Calculated properties

Formula; System; Theory; Shortest bond from adsorbate N to surface Zr [Å]; Shortest bond from adsorbate H to surface Zr [Å]; Shortest bond from adsorbate Si to surface O [Å]; Largest change in Si-H bond length on adsorption [Å]; Largest change in Si-N bond length on adsorption [Å]; Largest change in C-N bond length on adsorption [Å]
SiH3(NMe2) adsorbed on bare monoclinic ZrO2(-111); coverage 0.75 per nm², intact; r2SCAN+rVV10; 2.49; 2.07; 1.68; 0.232; 0.153; 0.033